[DFT-PBEsol] intermetallic Pd2AuBi, film with its surfaces parallel to the (110) planes, ~9 Å thick (remark: doubtful): electronic DOS in a window of about ±0.2 eV centered on the Fermi energy = 0.463 states/eV per atom
[DFT-r2SCAN] Fe2MnSnN (P4/mmm) (remark: doubtful): electronic DOS in a window of about ±0.4 eV centered on the Fermi energy = 0.647 states/eV per atom, spin polarization P close to the Fermi level = -55.59 %, Voigt–Reuss–Hill shear modulus = 40.76 GPa, E_Hill = 109.5 GPa, elastic constant C11 = 232.3 GPa, elastic constant C12 = 90.94 GPa
[DFT (LDA)] spinel CuCr2Se4: formation energy from the elements = -0.36 eV per atom
[DFT-HSE06] tetragonal Sr3AlO4H (I4/mcm), v_Al^0, supercell size: 36 atoms, reference: pure elements (remark: doubtful: it includes the strain energy of another functional's geometry): ΔEf = 12.09 eV
[AM05] K2CdO2 (Pbcn), Ca substituting for K, 1 in 16 (remark: doubtful: it includes the strain energy of another functional's geometry): substitution energy E_sub = -1.45 eV
[DFT-r2SCAN] tetragonal intermetallic MgTaPd6 (P4/mmm), In_Mg, 1 out of 4: lattice parameter along the a axis = 3.946 Å, cell length c = 7.855 Å, average of the 12 shortest interatomic distances from the doping site = 2.829 Å, per-atom volume change ΔV/V0 = 0.656 %
[DFT-PBEsol] intermetallic SrCa2Al, film with its surfaces parallel to the (110) planes, thickness ≈ 8 Å, indices referred to the ordered cell: electronic DOS in a window of about ±0.2 eV centered on the Fermi energy = 0.956 states/eV per atom
[DFT-PBEsol] trigonal scandium zirconium nitride (Sc2Zr3N4) (P-3m1), In_Sc, 1 out of 8: electronic DOS in a window of about ±0.4 eV centered on the Fermi energy = 0.395 states/eV per atom
[DFT-HSE06] rhombohedral rubidium tungsten chloride (RbWCl6) (R-3m), (11-20) face, 4.7 Å slab: calculated band gap Eg = 0.00 eV
[DFT-r2SCAN] RuNi5 (Pmmn), (010) surface, 15.0 Å film: surface formation energy = 2.40 J m-2
[DFT-r2SCAN] monoclinic RhAsP (P21): formation energy from the elements = -0.65 eV per atom
[DFT-r2SCAN] CsAgO (I4/mmm): incompressibility = 25 GPa
[DFT-r2SCAN] monoclinic calcium chromium niobium oxide (Ca2CrNbO6) (P21/c) (remark: not the ground state): formation energy from the elements = -3.08 eV per atom
[DFT-HSE06] trigonal intermetallic La2Pt3PdSn2(11-20) slab (P3m1), 11.5 Å slab: work function Φ = 3.71 eV
[DFT-PBEsol] ZrPdHg2 (P4/mmm): electronic DOS in a window of about ±0.4 eV centered on the Fermi energy = 0.874 states/eV per atom
[DFT-HSE06] tetragonal ZrCoBC(100) slab (P4/nmm), 6.7 Å slab: work function Φ = 4.21 eV